Simulation summary

When a Si–Li defect pair (Si_Ga–Li_Ga) in wurtzite GaN (space group P63mc, #186) (charge 0, Cs symmetry, local vibrational mode: the 7th highest of 11, in a phonon gap) is calculated with r²SCAN (remark: its lab check passed, but had no case like this), the Δω_harm (²⁸Si→³⁰Si at defect Si) is -6.5 cm-1, the change in harmonic vibrational wavenumber on substituting ⁶Li for ⁷Li in the defect is 0.6 cm-1 and the Δω_harm (¹⁴N → ¹⁵N at an N site 1.79 Å from the defect Si) is -1.6 cm-1.